Computed values

Task: estimate the HISS result for Mg2ZnO3 [Ama2].
Answer: computed smallest direct gap 4.494 eV

Task: estimate the DFT (r2SCAN) result for TlI<sub>3</sub> [Pnma].
Answer: computed smallest direct gap 1.929 eV

Q: What does DFT (PBEsol) give for a (001) film of Sn<sub>2</sub>CaTe<sub>3</sub> (roughly 13 Å in thickness, corresponding to a {110} face of the cubic parent)?
A: The computed smallest direct gap is 0.342 eV.

Q: What does HSE06@PBE give for ordered In<sub>0.5</sub>Ga<sub>0.5</sub>Se [P3m1]?
A: The computed smallest direct gap is 1.143 eV.